Computed values

Ge2 Hf1 Si2 Ti1(110) slab (F222), 4.3 Å film
functional: DFT (PBEsol)
density of states N(E) averaged over approximately EF ± 0.2 eV: 0.644 states/eV per atom

ZrO₂ (zirconium dioxide) (Pca2₁), neutral vacancy on the zirconium sublattice, 24-atom cell
functional: DFT (PBEsol)
remark: doubtful: the moment doesn't fit the electron count, so bands are partly filled on this k-mesh
total spin magnetic moment of the cell: 1.017 μB
largest local spin magnetic moment μ_spin: 0.167 μB

ordered Cd₀.₂Zn₀.₈S(112̄0) slab (R3m), 5.8 Å film
functional: DFT (PBE)
E_vac − E_CBM: 3.37 eV

C1 Ge3 Si4 (P4̄3m)
functional: SCAN
formation energy per atom: 0.21 eV per atom

GaAl2Sb3 (P3m1), (11-20) surface, 6.6 Å film
functional: DFT (PBE)
E_surf: 0.53 J/m2

Ge1 O4 Ti1 (Imm2)
functional: DFT (PBEsol)
atomic volume: 16.0 Å^3/atom

ordered Hf₀.₅Ti₀.₅H₂(112̄0) slab (R3̄m), 9.9 Å film
functional: DFT (PBE)
density of states N(E) averaged over approximately EF ± 0.2 eV: 0.468 states/eV per atom

Al7 Cu2 Ru5 (P4/mmm)
functional: WC
density of states N(E) averaged over approximately EF ± 0.4 eV: 0.480 states/eV per atom

CsBaI3 (Pnma)
functional: DFT (PBEsol)
remark: doubtful: a label or description may not fit the structure that was computed
length of lattice vector a: 9.080 Å
lattice parameter b: 5.246 Å
c: 20.22 Å
density: 4.488 g/cm3
mean distance to the closest neighbouring atom: 3.490 Å
mean bond length at the Cs site for 8-fold coordination: 3.921 Å
experimental value: CsBaI3 (phase not stated): density = 4.8 g/cm³ (single crystal, Eu-doped)

MgCdZnO3 (Cm), neutral Cd vacancy (site 1 of 2), 36-atom cell
functional: PBE+D3
calculated maximum gap around the Fermi energy: 0.963 eV
calculated highest occupied to lowest unoccupied eigenvalue gap: 0.000 eV

Bi1 Sb1 Te3 (R3m), two-dimensional crystal, 1 layer
functional: PET-OMAD-S+D3(BJ) (machine-learned potential)
formation energy per atom: -0.02 eV per atom

rock-salt rubidium fluoride, neutral vacancy on the fluorine sublattice, 32-atom cell, Rb-rich
functional: PET-OMat-S (machine-learned potential)
E_f: 0.48 eV

GeSi5N8 (I-4), Hf substituting for Si (site 1 of 2), 1 in 10
functional: DFT (PBEsol)
length of lattice vector a: 6.581 Å
c: 6.644 Å
average bond length at the dopant site (4 nearest neighbors): 2.014 Å
ΔV_atom/V_atom: 4.012 %

Li3InGa (R3m)
functional: DFT (PBEsol)
formation energy per atom: -0.32 eV per atom

Ag3SnP7 (P21/m), (010) surface, 16.5 Å film
functional: HSE06@PBE
calculated min. direct gap: 0.618 eV

NbC (niobium monocarbide) (F4̄3m), neutral vacancy on the niobium sublattice, 32-atom cell
functional: DFT (PBE)
density of states N(E) averaged over approximately EF ± 0.4 eV: 0.443 states/eV per atom